DFT results

Q: What does r2SCAN molecular dynamics give for one impact of a neutral 25 eV He atom on NH2- and NH-terminated a-Si3N4 (rearranged structure) (normal impact, in-plane distance from the aim point 1.12 Å for N (depth 4.2 Å) and 0.41 Å for Si (depth 5.2 Å), sample at 0 K, depths referenced to the topmost host atom, negative outward) (remark: the pseudopotentials make the closest collision's repulsion too low; one trajectory, not a mean; a learned potential made the glass)?
A: The kinetic energy of the projectile (at 0.4 fs) is 24.99 eV, the kinetic energy of the projectile (at 2.2 fs) is 24.98 eV, the kinetic energy of the projectile (at 4.1 fs) is 24.95 eV, the kinetic energy of the projectile (at 6 fs) is 24.90 eV, the kinetic energy of the projectile (at 7.9 fs) is 24.83 eV and the kinetic energy of the projectile (at 9.8 fs) is 24.46 eV.

Task: estimate the LAK on r2SCAN geometries result for an O atom (neighbours Ga at 1.84 Å (which has 4 O), Ga at 1.90 Å (4 O), Ga at 1.93 Å (4 O); 2.56 Å from the defect) at an O vacancy holding one H (charge +1; as H on metal; the missing O was bonded to 2 Ga and 1 Zn; nearest metals Ga at 1.9 Å, Zn at 2.0 Å, Ga at 2.5 Å, Ga at 2.5 Å and Zn at 3.5 Å) in amorphous GaZnO_x (Ga/Zn = 2/1) (remark: such values missed their lab check; a learned potential made the glass; includes a lasting rearrangement of the glass).
Answer: quadrupole coupling C_Q of ¹⁷O 5.22 MHz and field-gradient asymmetry η 0.02

Task: estimate the LAK on r2SCAN geometries result for an In atom (bonded to 5 O; 3.75 Å from the defect) at an O vacancy (charge 0; the missing O was bonded to 2 In and 1 Ga; nearest metals Zn at 1.5 Å, Ga at 1.8 Å, In at 2.2 Å, In at 2.4 Å and In at 3.7 Å) in a-InGaZnO (In:Ga:Zn = 1:2:1) (remark: such values missed their lab check, which had only other elements; a learned potential made the glass).
Answer: quadrupole coupling C_Q of ¹¹⁵In -179 MHz

Task: estimate the LAK on r2SCAN geometries result for an O atom (bonded to 3 In and 1 Zn; 3.86 Å from the defect) at interstitial H (charge +1; as a hydroxyl; nearest metals Zn at 2.3 Å, In at 2.6 Å, In at 2.7 Å, In at 2.7 Å and In at 2.8 Å) in amorphous In-Zn oxide (In:Zn = 2:1) (remark: such values missed their lab check; a learned potential made the glass; the structure isn't a minimum in HSE06; the sign means little, as η is near 1).
Answer: quadrupole coupling C_Q of ¹⁷O -1.07 MHz

Q: What does rev-vdW-DF2//r2SCAN+rVV10 give for the removal of one surface atom as SiS(g) on S/4H-SiC(11-20) at 14.9 S per nm², starting from the bare surface (1.07 nm² supercell) (remark: not checked against measurements; a rebuilt layer, which a real surface needn't reach; an upper bound)?
A: The removal energy (at the easiest site found, with any ligands taken from the surface) is 4.24 eV.

Q: What does r2SCAN with a full core hole give for an O atom (neighbours Ga at 1.80 Å (which has 4 O), In at 2.05 Å (6 O), In at 2.16 Å (6 O); 2.2 Å from the defect) at an O vacancy (charge +2; the missing O was bonded to 1 In and 2 Ga; nearest metals Ga at 2.3 Å, In at 2.5 Å, Ga at 2.6 Å, In at 3.1 Å and In at 3.6 Å) in amorphous In-Ga-Zn oxide (In:Ga:Zn = 2:1:1) (1 eV broadening, energy scale calibrated to ZnO's measured peak) (remark: not checked against measurements; a learned potential made the glass)?
A: The peak cross-section of the O K-edge absorption (1st of 2 peaks) is 1.08 Mb and the peak cross-section of the O K-edge absorption (2nd of 2 peaks) is 0.36 Mb.

Q: What does PBEsol on r2SCAN+rVV10 geometries give for the TiN/Al0.67Sc0.33N/TiN stack in short circuit ((0001)-oriented wurtzite film, Ti-terminated (111) electrodes) (8 cation planes thick, ordered alloy with zigzag chains of the rarer cation, rock-salt TiN strained to fit the film, abrupt single-domain model, with Nb in place of the metal of the electrode's first plane at its top interface) (remark: not checked against measurements; the electrode is strained by up to 5.6%)?
A: The difference between the polarities in the two interfaces' mean electron barrier (polarized up minus down) is -0.06 eV and the energy difference between the polarities (polarized up minus down) is -0.26 J/m².

Q: What does r2SCAN + T-matrix and Boltzmann transport give for the point defect B(Hf) in baddeleyite-type hafnia (q = +3, B relaxed off-site to a vacancy–interstitial-like geometry, no electron–phonon scattering, defect density 1e20 cm⁻³) (remark: this method missed its lab check on dopants that give free carriers; the defect's scattering is probably a little low; the host's anharmonic force constants fit less well than usual)?
A: The mean phonon-defect scattering rate (1.5 THz) is 15 ns⁻¹, the mean phonon-defect scattering rate (2 THz) is 48 ns⁻¹, the mean phonon-defect scattering rate (3 THz) is 130 ns⁻¹, the mean phonon-defect scattering rate (4 THz) is 130 ns⁻¹, the mean phonon-defect scattering rate (6 THz) is 150 ns⁻¹ and the mean phonon-defect scattering rate (8 THz) is 190 ns⁻¹.